Simulation summary

PBEsol run on HfSi7C8 (space group P3m1) finished: hole mass (harmonic mean over directions) = 0.824 m_e
r2SCAN run on PbTeO3 (space group P21/m), +1% uniaxial strain along [010] finished: hole mass (harmonic mean over directions) = 2.207 m_e, energy relative to the unstrained cell = 0.249 meV/atom, uniaxial stress, positive in tension = 0.676 GPa
LDA run on Sc2Ge2Te5 (space group P-3m1) finished: hole mass (harmonic mean over directions) = 0.780 m_e
PBE run on vacancy-ordered double perovskite rubidium hexachloropalladate (remark: doubtful) finished: hole mass (harmonic mean over directions) = 1.880 m_e